We ran the Wannier-Mott model (on r²SCAN's masses and permittivity) on Zn2GeSe4 [I-42m] (remark: by the Wannier-Mott model) and found that its calculated Eb of the optical-gap exciton is 0.05 eV.
When In5Hg2Te2 [Cmce] is calculated with r²SCAN+rVV10, the net magnetization is 0.0 μB per atom.
We ran r²SCAN, for the best-conducting or the mean polarisation on ZnFeTi4 [P4/mmm] (remark: above a zero of ε1 at 0.95 eV that is too damped to count) and found that its Epl of the lowest plasmon mode (best-conducting or average polarization) is 16.33 eV.
When Pd12Mn3Ta [I4/mmm] is calculated with r2SCAN, the calculated density is 11.22 g/cm3, the decomposition energy ΔEd (compound minus competing phases) is 44 meV atom⁻¹, the E_coh is 4.56 eV atom⁻¹ and the density of states at the Fermi energy is 0.57 per eV per atom.
When BaP4Te2 [Pnma] is calculated with r²SCAN+rVV10, the bulk modulus K is 35 GPa.
We ran r2SCAN on AlGaO2 [Ima2] and found that its cell volume per atom is 13 Å3/atom.
We ran r2SCAN on Y4GeN3 [P63/mmc] and found that its root-mean-square Fermi speed ⟨v_F²⟩^(1/2) is 6.87 10⁵ m/s, its a-axis plasma frequency is 3.79 eV, its plasma frequency along the b axis is 3.79 eV and its ωp,c is 1.30 eV.
When Zn4MgTe5 [P3m1] is calculated with AMSET without the carriers' screening of phonons (r²SCAN's bands fitted to HSE06's, with spin-orbit coupling), the fraction of hole scattering due to polar phonons in the pure crystal at 900 K is 95 %, the thermoelectric power factor (PF) anisotropy ratio, best/worst axis, with hole doping optimized for the best axis (AMSET, T = 900 K) is 6.0, the AMSET best-axis power factor S²σ at optimal hole doping at 900 K is 13.9 μW/(cm K²), the AMSET electrical conductivity at 900 K for a hole concentration of 10¹⁹ cm⁻³ is 15 S/cm and the hole mobility at p = 10¹⁹ cm⁻³ and 900 K (AMSET) is 9 cm²/Vs.
When IrSr2O5 (101) [Pnma] is calculated with r2SCAN, the surface energy per unit area is 0.7 J m-2.
We ran DD-r²SCANH with spin-orbit coupling on AlY3O6 [Cmc21] and found that its smallest vertical gap relative to the band gap Eg, both from DD-r2SCANH is 0.13 eV.
When Al5As3S3 [Pmm2] is calculated with r2SCAN, the lattice thermal conductivity κa at 300 K from r2SCAN BTE calculations is 34.15 W m-1 K-1, the lattice contribution to the thermal conductivity along b at 300 K (Boltzmann transport, r2SCAN meta-GGA) is 12.53 W m-1 K-1, the lattice thermal conductivity along [001] at 300 K obtained by solving the BTE with r2SCAN force constants is 19.29 W m-1 K-1, the thermal-conductivity-weighted median phonon mean free path at 300 K from r2SCAN BTE calculations is 199.6 nm, the κL (avg., isotopically pure, 300 K, r2SCAN-BTE) is 22.13 W m-1 K-1 and the 4-phonon to total scattering rate ratio for heat-carrying modes (phonon BTE, r2SCAN, 300 K) is 11.6 %.
We ran phonons alone in PBEsol, with the spins held in order, at 300 K on Pd2Co [Immm] and found that its electron mean free path due to electron-phonon scattering at 300 K is 73.9 nm and its electron-phonon resistivity ρe-ph at T = 300 K is 2.44 μΩ-cm.
When Be2MgAs2 [P-3m1] is calculated with r²SCANh, the net magnetization is 0.0 μB per atom.
We ran r2SCAN on GaHf4C2N [P63/mmc] (without spin polarization) and found that its calculated density is 12.15 g/cm3 and its density of states at the Fermi energy is 0.317 per eV per atom.
We ran r2SCAN on the (11-26) surface of ScNb2B6 [P6/mmm] and found that its surface energy per unit area is 2.7 J m-2.
We ran PBEsol on Pd3Rh2 [R-3m] and found that its calculated density is 12.35 g/cm3, its decomposition energy ΔEd (compound minus competing phases) is 22 meV atom⁻¹ and its density of states at the Fermi energy is 1.78 per eV per atom.
When Hf3Se2 [I4/mmm] is calculated with Eliashberg theory (on r²SCAN's linear response, with PBEsol's spin-orbit correction), the γ (r2SCAN, with SOC correction if any) is 4.42 mJ/(mol K²), the anisotropic Migdal–Eliashberg critical temperature Tc (r²SCAN, SOC-corrected where applicable) is 0.0 K, the electron-phonon coupling strength from r²SCAN with any correction for spin-orbit interaction is 0.28, the r2SCAN-based isotropic Migdal–Eliashberg critical temperature corrected for spin-orbit interaction where applicable is 0.0 K, the λ⟨ω²⟩ is 49.8 meV² and the logarithmic average phonon frequency ω_log in r2SCAN, including any spin-orbit correction is 11.2 meV.
When indium vanadate [Cmcm] is calculated with HSE06, the optical dielectric constant is 3.64, the lowest optical phonon frequency at Γ is 110 cm-1 and the wavenumber of the highest vibrational mode at the Brillouin zone center with TO–LO splitting is 1048 cm-1.
We ran at 0 K, r²SCAN+rVV10 on PbCs6Se4 [P63mc] and found that its largest component of the clamped Pockels tensor is 3.44 pm/V, its clamped n³r along the optimal direction is 28.6 pm/V and its highest ratio of constant-strain n³r to relative permittivity along the field is 3.21 pm/V.
When Mg3SeS2 [Cc] is calculated with r2SCAN, the largest principal value of the r2SCAN BTE lattice thermal conductivity tensor at 300 K is 14.75 W m-1 K-1 and the relative increase in r²SCAN κ_lat at T = 300 K on removing phonon-isotope scattering is 4.8 %.
We ran r²SCAN+rVV10 on SnHgCu2Se3S [Cm] and found that its bulk modulus K is 66 GPa.
We ran r2SCAN on B20 manganese monosilicide [P213] and found that its fully quasi-harmonic mean linear thermal expansivity at T = 300 K computed with r2SCAN is 9.8 10⁻⁶/K and its percentage of the positive CTE contribution offset by negative-Grüneisen modes at 300 K (r2SCAN) is 0.00 %.
When TaBa2TlO6 [Fm-3m] is calculated with r2SCAN, the bulk modulus K is 146 GPa.
When Sc2O2Se [P-3m1] is calculated with r2SCAN, the calculated density is 4.66 g/cm3, the decomposition energy ΔEd (compound minus competing phases) is 11 meV atom⁻¹ and the E_coh is 6.47 eV atom⁻¹.
We ran r2SCAN on Sc2CdO4 [Fd-3m] and found that its formation energy is -3.1 eV atom⁻¹.
When Bi2CuO4 (P4/ncc) is measured, the density is 8.56 g/cm³. When Bi2CuO4 [P4/ncc] is calculated with r²SCAN+U, the calculated density is 8.57 g/cm3 and the decomposition energy ΔEd (compound minus competing phases) is -29 meV atom⁻¹.
We ran rev-vdW-DF2 on SrO3 [P-421m] and found that its net magnetization is 0.0 μB per atom.
When AuY2Se [Cmcm] is calculated with Boltzmann equation in r²SCAN, the off-diagonal fraction κOD/κL at 300 K (BTE, r2SCAN) is 3.00 % and the mean relative phonon linewidth at 300 K (BTE, r2SCAN) is 1.00 %.
We ran r²SCAN+U on NiAsO3 [R3] and found that its calculated density is 5.83 g/cm3 and its decomposition energy ΔEd (compound minus competing phases) is 238 meV atom⁻¹.
When sodium thallide (310) [Cmcm] is calculated with r²SCAN+rVV10 (remark: perhaps lowered by a distortion), the surface energy per unit area is 0.4 J m-2.
We ran Boltzmann equation in the hybrid HSE06 on Cu2CaO4 [I41/a] and found that its wave-like tunneling fraction of κL at 300 K from the Boltzmann transport equation with HSE06 is 2.40 %, its κL anisotropy (max/min) at 300 K from the HSE06 phonon BTE is 1.46, its LTC in the most thermally resistive direction at 300 K from the phonon Boltzmann equation at the HSE06 level is 12.82 W m-1 K-1, its mean relative phonon linewidth at 300 K (BTE, HSE06) is 1.03 % and its orientation-averaged phonon thermal conductivity at 300 K calculated with the HSE06 hybrid functional is 14.8 W m-1 K-1.
When the (201) surface of Sc2Ni2In [P4/mbm] (no spin) is calculated with r²SCAN+rVV10, the WF is 3.9 eV.